Simulation summary

1. iron on the indium site with added hydrogen near the interface of a-HfO2 on a-In2O3, 3.0 Å deep in a-In2O3, measured from interface 1: hybrid DFT (HSE06) (remark: one site in one model; this method missed its lab check) a_iso (57Fe, atom with the most spin, q = +1) -20.4 MHz
2. amorphous indium gallium zinc oxide with an atomic ratio of In:Ga:Zn = 1:3:6, Ga atom (bonded to 4 O; 3.24 Å from the defect) at an O vacancy (charge +2; the missing O was bonded to 2 Ga and 1 Zn; nearest metals Ga at 2.0 Å, Zn at 2.5 Å, Zn at 3.1 Å, Ga at 3.2 Å and Zn at 3.4 Å): HSE06 on r²SCAN geometries (remark: such values missed their lab check; a learned potential made the glass; includes a lasting rearrangement of the glass) C_Q(⁷¹Ga) 18.3 MHz
3. BN (F-43m), Cu on B's site, charge +1, spin 3/2, about Td symmetry, nucleus: B with 4 N at 1.56 to 1.57 Å, 3.62 Å from the atom with the most spin, mean of 6 alike: DD-PBE0 on HSE06 geometries isotropic ¹¹B hyperfine coupling constant -0.33 MHz, axial part b of the boron-11 hyperfine tensor (where A∥ = a + 2b) 0.37 MHz, ¹¹B quadrupolar coupling constant C_Q -0.09 MHz, Voronoi atomic spin population ρ 0.000 electrons
4. HfZrO4 (P21), Pd(i), alloy with ordered site occupancies: r²SCAN with HSE06 band edges (remark: a lower state may be missing) ZPL position for electron capture by a center of charge +1 2.93 eV, Franck–Condon shift for electron capture at charge +1 1.33 eV, average vibrational quantum for electron capture by a centre of charge +1 52 meV, classical electron capture barrier for charge state +1 0.48 eV, full width at half maximum of the emission band at room temperature for electron capture at charge +1 0.71 eV
5. cleavage of the Al–P bond by HCl in water for the Al(OH)2(H2O)-PH2 cluster model of AlP, 3 more waters included explicitly, 1 mol dm⁻³ etchant with its components already associated, metal first takes up the new ligand: ωB97M-V/SMD//B3LYP-D4 (remark: this method missed its lab check; includes the metal's uptake of water; the metal may hold too few waters) electronic energy ΔE of the prereaction complex referenced to the free reactants -83.0 kJ mol⁻¹, electronic energy of the Al–Cl bond-forming first transition state with respect to the separated reactants -69.3 kJ mol⁻¹, electronic energy change from the separated reactants to the first intermediate (metal bearing a new group other than water, bond still intact) -79.6 kJ mol⁻¹, electronic energy of TS2 (H transfer) relative to the separated reactants -36.5 kJ mol⁻¹, ΔE_elec (separated reactants → Int2, bond intact, new metal-bound group other than H2O) -127.1 kJ mol⁻¹, E_elec(TS3, Al–P cleavage) − ΣE_elec(isolated reactants) -128.5 kJ mol⁻¹
6. 4H-SiC (P63mc), Be on Si's site next to Cl on C's site, on the hexagonal site of C and the quasi-cubic site of Si, net spin 0 μB at charge +1 and 1 μB at charge 0, in a metastable form at charge +1: hybrid DFT (HSE06) (remark: depends on the cell's size) trap level E_t − E_v (+/0) 2.57 eV, trap depth E_c − E_t (+/0) 0.58 eV
7. single O atom inserted into amorphous Ta50N32O18, averaged over supercells, no ZPE correction: RPBE on rescaled r²SCAN geometries (remark: not checked against measurements; the glass itself settled at a site, which makes this unsure; a most stable site has a host atom moved to another place, and a lower one may have been missed; the chain of hops may not join up in DFT; exchange with the host's own atoms wasn't searched, and may be easier; for H in metallic glasses such barriers are mostly above the measured ones; a learned potential made the glass) activation energy for diffusion 2.27 eV
8. Si(110) with a monolayer of H (one on each outermost Si atom), etch step (*Si)(*SiH)2SiF + HF(g) + NH3(g) → (*SiH)2SiF2 + *SiH + NH3(g) (HF breaking the Si-Si back bond, with NH3 as the proton's relay), 1.25 nm² surface cell: r²SCAN+rVV10 r(Si–F) (newly formed bond, product) 1.60 Å, r(Si–H) (newly formed bond, product) 1.49 Å
9. N2H4* → 2 NH2* on Cl-precovered Ir(111) (7.8 Cl/nm²), surface cell area 1.03 nm²: rev-vdW-DF2 (remark: the search may have missed a lower arrangement of the layer; the saddle is mainly another motion than the bond's breaking) stretched N–N distance of the dissociating bond in the transition state 2.87 Å, magnitude of the TS imaginary frequency with the slab atoms held fixed 206 cm^-1, q_Bader(ads) at the TS -0.18 e, ZPE correction to the forward barrier -0.20 eV
10. initially bare cubic TaN(100), then modified (added Cl: 7.8 per nm²), recoil ejection of Cl from the surface, outward normal impulse on an outermost chlorine atom bound to 1 surface tantalum atom, recoil energy 4.227 eV, one trajectory in a 0.77 nm² simulation cell at 0 K: r²SCAN molecular dynamics peak retarding force on the recoiling chlorine atom 2.64 eV/Å, height gained by the chlorine atom at the force maximum 0.50 Å, polar emission angle as the Cl comes clear of the surface 3 °, E_∥ of Cl as it clears the surface 0.00 eV, slab kinetic energy at the moment of Cl escape 0.23 eV, max. displacement in the slab as the Cl gets clear 0.13 Å
11. Au on Si's site near the interface of pseudomorphic Si0.75Ge0.25 on Si(001), 2.0 Å into the Si from interface 1, Si coordination 4: hybrid DFT (HSE06) (remark: one site in one model; one charge is only metastable) -1/-2 trap level above the silicon valence band edge 1.17 eV, (-1/-2) charge transition level below the CBM of Si -0.04 eV
12. formation of NH2* and H* from adsorbed NH3 on (010)-oriented ScSi with Sc/Si surface termination (Miller indices for c < a < b): harmonic transition-state theory on optB88-vdW//rev-vdW-DF2 (remark: the same calculation in rev-vdW-DF2 missed its lab check on barriers) 200 °C forward rate constant, log10(k/s⁻¹) 2.9, 300 °C forward rate constant, log10(k/s⁻¹) 4.6, 400 °C forward rate constant, log10(k/s⁻¹) 5.7, log10 of the reverse rate constant in s⁻¹ at 300 °C, per site at unit coverages -2.7, log10 of the reaction probability per gas-surface collision at 300 °C -1.5
13. the aqueous cleavage of the Ge-O bond of Ge(GeH3)3-OGeH3 (a cluster model of germanium's native oxide) by F⁻, 3 further explicit waters, etchant at 1 mol/L, associative path: LC-ωPBE-D3(BJ)/SMD//B3LYP-D4 (remark: this method missed its lab check; no saddle was found, so a constrained structure stands in for it) G_rel of the 1st TS (forming Ge–F bond, 25 °C, zero at separated reactants) 64.2 kJ mol⁻¹, Gibbs free energy of TS2 (Ge–O bond cleavage) relative to the separated reactants at 25 °C 90.0 kJ mol⁻¹
14. zinc-blende GaAs, S(As)–V(Ga) complex, charge -1, spin 1/2, about Cs symmetry, nucleus: Ga with 4 As at 2.43 to 2.48 Å, 2.43 Å from the atom with the most spin, mean of 2 alike: hybrid DFT (HSE06) Voronoi atomic spin population ρ 0.008 electrons, PAW-sphere s spin population of the atom -0.002 electrons, p contribution to the site's PAW-sphere spin magnetisation 0.002 electrons, d-orbital spin population in the atom's PAW sphere 0.004 electrons
15. amorphous In-Ga-Zn oxide (In:Ga:Zn = 1:1:2), O atom (bonded to 1 In, 1 Ga and 1 Zn; 2.66 Å from the defect) at an O vacancy with one H 4.3 Å away (charge -1; as H on metal; the missing O was bonded to 2 In and 2 Zn; the metals nearest to the vacant site are In at 1.7 Å, Zn at 1.9 Å, Zn at 2.0 Å, Zn at 2.6 Å and Zn at 3.3 Å): DFT (r2SCAN) (remark: such values missed their lab check; a learned potential made the glass; it may ionize in a larger cell; metals trap two of the electrons, and in HSE06 such forms are almost never as stable as charge +1; includes a lasting rearrangement of the glass) ¹⁷O NMR quadrupolar coupling parameter C_Q 4.82 MHz, quadrupole asymmetry parameter η 0.18
16. corundum (Al2O3), Ta(Al), charge -3, spin 1/2, about C1 symmetry, nucleus: Al with 6 O at 1.86 to 2.07 Å, 3.59 Å from the atom with the most spin: PBEsol on HSE06 geometries (remark: this charge is never the stable one) ²⁷Al nuclear quadrupole coupling constant (NQCC) 4.37 MHz, Voronoi atomic spin population ρ 0.003 electrons